Simulation summary

formula & system & theory & remark & ¹¹⁵In quadrupolar coupling constant C_Q [MHz] \\
\hline
a-InGaZnO$_{4}$ at a low density of 4.75 g/cm³ & In atom (bonded to 5 O; 3.53 Å from the defect) at interstitial H (charge +1; as a hydroxyl; nearest metals In at 2.6 Å, In at 2.6 Å, Ga at 2.8 Å, Zn at 3.4 Å and In at 3.5 Å) & HSE06 on r²SCAN geometries & such values missed their lab check, which had only other elements; a learned potential made the glass & -335 \\